Simulation summary

r2SCAN meta-GGA run on SnY4N3 (10-13) surface [P63/mmc] (remark: perhaps lowered by a distortion) finished: surface energy = 1.52 J m⁻²
r2SCAN meta-GGA run on TaInSr2O6 (100) surface [I4/m] finished: surface energy = 1.32 J m⁻²
r2SCAN meta-GGA run on Nb2Ti2C3 (001) surface [C2/m] finished: surface energy = 2.57 J m⁻²
r2SCAN meta-GGA run on In4Bi2O9 (100) surface [Pbam] finished: surface energy = 0.66 J m⁻²
r2SCAN meta-GGA run on SrGaBO3F2 (10-10) surface [P-62c] finished: surface energy = 0.90 J m⁻²
r2SCAN meta-GGA run on yttrium dialuminide (YAl2) [Fd-3m], (311) surface plane finished: surface energy = 1.40 J m⁻²
r2SCAN meta-GGA run on Cd4OF6 (101) surface [P42/nmc] finished: surface energy = 0.67 J m⁻²
r²SCAN+rVV10 run on Sc3SiTe2 [C2/m], (131) surface finished: surface energy = 0.73 J m⁻²
r²SCAN+U run on NbCoO4 (001) surface [C2/m], spin-restricted finished: surface energy = 1.21 J m⁻²
r²SCAN+rVV10 run on Zr6CN3 (10-14) surface [R3] finished: surface energy = 2.46 J m⁻²
r2SCAN meta-GGA run on GaCdCuS3 (101) surface [C2221] finished: surface energy = 0.50 J m⁻²
r2SCAN meta-GGA run on Tl4Mg7La3 (001) surface [C2/m] finished: surface energy = 0.85 J m⁻²
r2SCAN meta-GGA run on Ga2Ta (010) surface [Cmcm] finished: surface energy = 1.62 J m⁻²
r2SCAN meta-GGA run on ErCuSe2 [P3m1], (10-12) surface finished: surface energy = 0.46 J m⁻²
r2SCAN meta-GGA run on chalcopyrite SnBeP2 (211) surface (remark: may be polar) finished: surface energy = 1.03 J m⁻²
r2SCAN meta-GGA run on GaNi3Ta2 (11-22) surface [P63/mmc] finished: surface energy = 2.47 J m⁻²